Computed values

LiCdPO4 (Pna2_1, No. 33) / DFT (r2SCAN) / strongest Raman line: 937 cm-1 / strongest Raman line percent of area: 20 / strongest Raman line efficiency: 30 ×10⁻⁹ per cm per sr / total Raman efficiency: 150 ×10⁻⁹ per cm per sr / mean electronic permittivity: 2.89